DFT results

Compound & Space group & System & Method & Remark & Result \\
\hline
cubic Al$_{4}$Sb$_{3}$P & P$\bar{4}$3m, No. 215 & Al$_{i}$ (q = 0) defect, 32-atom supercell & DFT-r2SCAN & doubtful & net μ$_{spin}$ per cell 0.000 μB; largest atomic spin magnetic moment 0.000 μB \\
monoclinic La$_{5}$P$_{4}$Sb(100) slab & C2/m, No. 12 & 18.6 Å thick film & r2SCAN+SOC & doubtful: it includes the strain energy of another functional's geometry & surface energy γ 1.42 J/m2 \\
Mo$_{4}$Te$_{5}$Se$_{2}$S & - & nanosheet & WC & doubtful & electron affinity 3.77 eV \\
triclinic Cr$_{3}$OsS$_{4}$ & P$\bar{1}$, No. 2 & - & MACE-MPA-0 (machine-learned potential) & - & incompressibility 114 GPa \\
hexagonal Sc$_{3}$RuCo$_{2}$Sn$_{3}$(10$\bar{1}$0) slab & P$\bar{6}$2m, No. 189 & 12.8 Å thick film & DFT-PBEsol & - & density of states within about 0.2 eV of the Fermi energy 0.702 states/eV per atom; spin polarization ratio near the Fermi energy 0.75 %; largest atomic spin magnetic moment 0.228 μB \\
hexagonal Zr$_{6}$AlAs$_{2}$(10$\bar{1}$0) slab & P$\bar{6}$2m, No. 189 & 19.0 Å thick film & r2SCAN+D3(BJ) & - & surface energy γ 2.05 J/m2 \\
Ta2NbMo8 & C2/m & (001) surface, 6.8 Å film & DFT-HSE06 & doubtful: it includes the strain energy of another functional's geometry & surface energy γ 3.56 J/m2 \\
monoclinic Sc$_{2}$Sb$_{2}$SeS$_{5}$ & Pm, No. 6 & - & rVV10 & - & directionally averaged hole effective mass (harmonic mean) 0.632 m_0; Hill-averaged shear modulus G$_{H}$ 17.55 GPa; E$_{Hill}$ 45.47 GPa; highest Gamma-point phonon wavenumber of the calculated cell 299.6 1/cm; ΔE$_{mix}$ vs. P21/m ScSbSe$_{3}$ and P21/m ScSbS$_{3}$ -0.310 meV per atom; polycrystalline Poisson's ratio ν (Hill average) 0.295 \\